When PbZnSeTe (R3m) is calculated with PET-MAD-S 1.6+D3(BJ) (machine-learned potential), the lowest zone-centre optic mode frequency (negative when imaginary) is 25.71 1/cm.

We ran DFT-PBE on CsKTe3 (Cmc21) and found that its lowest zone-centre optic mode frequency (negative when imaginary) is 27.93 1/cm.

We ran PET-OMAD-S (machine-learned potential) on HfTiMo2C4 (C2/m) and found that its lowest zone-centre optic mode frequency (negative when imaginary) is 124.4 1/cm.

We ran SevenNet-l3i5 (machine-learned potential) on TiNiSi4 (R-3m) and found that its lowest zone-centre optic mode frequency (negative when imaginary) is 137.9 1/cm.

When InGaS3 (R3c) is calculated with DFT-PBE, the lowest zone-centre optic mode frequency (negative when imaginary) is 61.71 1/cm.

When IrPtGeSi (P2_1/m) is calculated with PET-OMat-S (machine-learned potential), the lowest zone-centre optic mode frequency (negative when imaginary) is 66.23 1/cm.

We ran PET-OMat-S (machine-learned potential) on ordered Hg0.4Zn0.6S (R3m) and found that its lowest zone-centre optic mode frequency (negative when imaginary) is 22.57 1/cm.

We ran PET-OMat-S (machine-learned potential) on PdNiBiSb (P3m1) and found that its lowest zone-centre optic mode frequency (negative when imaginary) is 94.47 1/cm.

When TaNbC (P3m1) is calculated with DFT-PBEsol, the lowest zone-centre optic mode frequency (negative when imaginary) is 149.0 1/cm.

We ran MACE-MPA-0 (machine-learned potential) on InGa5P6 (Cm) and found that its lowest zone-centre optic mode frequency (negative when imaginary) is 74.63 1/cm.

We ran DFT-PBEsol on Th2Al (I4/mcm) and found that its lowest zone-centre optic mode frequency (negative when imaginary) is 71.48 1/cm.

When W6C5 (C2/m) is calculated with DFT-PBEsol, the lowest zone-centre optic mode frequency (negative when imaginary) is 101.5 1/cm.

When VCoSi (F-43m) is calculated with PET-OMat-S (machine-learned potential), the lowest zone-centre optic mode frequency (negative when imaginary) is 296.1 1/cm.

We ran DFT-PBEsol on Nb2WCN2 (Amm2) and found that its lowest zone-centre optic mode frequency (negative when imaginary) is 158.1 1/cm.

When ScInO3 (R-3) is calculated with MACE-MPA-0 (machine-learned potential), the lowest zone-centre optic mode frequency (negative when imaginary) is 134.1 1/cm.

We ran PET-MAD-S 1.6+D3(BJ) (machine-learned potential) on ordered In0.5Ga0.5S (P6_3mc) and found that its lowest zone-centre optic mode frequency (negative when imaginary) is 23.09 1/cm.

We ran PET-OMat-S (machine-learned potential) on Li2PdH4 (I4/mmm) and found that its lowest zone-centre optic mode frequency (negative when imaginary) is 222.1 1/cm.

When ScNbB2 (Pmn2_1) is calculated with MACE-MPA-0 (machine-learned potential), the lowest zone-centre optic mode frequency (negative when imaginary) is 165.4 1/cm.

We ran SevenNet-0 (machine-learned potential) on TaW6 (Fmmm) and found that its lowest zone-centre optic mode frequency (negative when imaginary) is 24.78 1/cm.

We ran PET-MAD-S 1.6 (machine-learned potential) on In4AlPAs4 (R3m) and found that its lowest zone-centre optic mode frequency (negative when imaginary) is 33.74 1/cm.

When WSiC2 (R3m) is calculated with PET-OMAD-S (machine-learned potential), the lowest zone-centre optic mode frequency (negative when imaginary) is 130.1 1/cm.

We ran PET-OMAD-S (machine-learned potential) on In3PAsSb (P3m1) and found that its lowest zone-centre optic mode frequency (negative when imaginary) is 33.99 1/cm.

When CoNi2Cu (Pmm2) is calculated with SevenNet-0 (machine-learned potential), the lowest zone-centre optic mode frequency (negative when imaginary) is 109.9 1/cm.

We ran SevenNet-0+D3(BJ) (machine-learned potential) on NaMo3S3 (P63/m) and found that its lowest zone-centre optic mode frequency (negative when imaginary) is 61.42 1/cm.